Simulation summary

Nd3MnAlS7 (P6_3), for T = 300 K; r²SCAN; a-axis lattice thermal conductivity: 1.6 W/mK; phonon thermal conductivity along b: 1.6 W/mK; κph ∥ c: 2.3 W/mK
ordered LiTa0.125Nb0.875O3 (R3); r²SCAN; max. EO coefficient rij: 26.8 pm/V; largest EO figure of merit n³r: 281 pm/V; largest electro-optic n³r normalised to the permittivity along the field: 10.7 pm/V
SrAgSeF (P4/nmm); r²SCAN; E_f: -2.26 eV/atom
cobalt carbodiimide (P6_3/mmc); r²SCAN; cobalt phonon band centre: 187 cm^-1; carbon phonon band centre: 854 cm^-1; nitrogen phonon band centre: 583 cm^-1
Mg2ScCr3S8 (R-3m), at 600 K; r²SCAN; frequency ω at which the normalized cumulative κL reaches 50%: 58 cm^-1; frequency ω at which the normalized cumulative κL reaches 90%: 157 cm^-1
Ag2MgGeS4 (Pmn21); r²SCAN; Ag a-axis RMS displacement at 298 K: 0.202 angstrom; Ag rms displacement from equilibrium along b, ⟨u_b²⟩^(1/2), at 298 K: 0.163 angstrom; rms displacement of Ag along c at 298 K: 0.159 angstrom; Mg a-axis RMS displacement at 298 K: 0.124 angstrom; Mg rms displacement from equilibrium along b, ⟨u_b²⟩^(1/2), at 298 K: 0.134 angstrom; rms displacement of Mg along c at 298 K: 0.130 angstrom
GST124 (R3m); r2SCAN+rVV10; average on-site IFC (Ge): 64 N/m; average on-site IFC (Sb): 68 N/m; average on-site IFC (Te): 69 N/m
ordered Mg0.5Zn0.5O (P3m1), holes; r2SCAN + spin-orbit coupling; 600 K Seebeck coefficient when doped to 1e+18 carriers per cubic centimeter: 763 μV K⁻¹; 600 K Seebeck coefficient when doped to 1e+19 carriers per cubic centimeter: 565 μV K⁻¹; 600 K Seebeck coefficient when doped to 1e+20 carriers per cubic centimeter: 368 μV K⁻¹; 600 K Seebeck coefficient when doped to 1e+21 carriers per cubic centimeter: 175 μV K⁻¹
Mg3Hf2TiN6 (C2/m), holes; HSE06 + spin-orbit coupling; 300 K Seebeck coefficient when doped to 1e+18 carriers per cubic centimeter: 463 μV K⁻¹; 300 K Seebeck coefficient when doped to 1e+19 carriers per cubic centimeter: 275 μV K⁻¹; 300 K Seebeck coefficient when doped to 1e+20 carriers per cubic centimeter: 141 μV K⁻¹; 300 K Seebeck coefficient when doped to 1e+21 carriers per cubic centimeter: 73 μV K⁻¹
NiPdAs (P-62m); r²SCAN; median phonon energy weighted by contribution to the resistivity at 77 K: 9.4 meV
SrIrTeO6 (P312); r²SCAN; percent expansion of the a axis for 1% volume expansion: 0.15; relative change in cell parameter c (%) for a relative volume change of 1%: 0.70
MgVO2 (R-3m), for T = 300 K; r2SCAN+U; frequency at 50% cumulative lattice thermal conductivity for 100 nm grains: 197 cm^-1; frequency at 90% cumulative lattice thermal conductivity for 100 nm grains: 378 cm^-1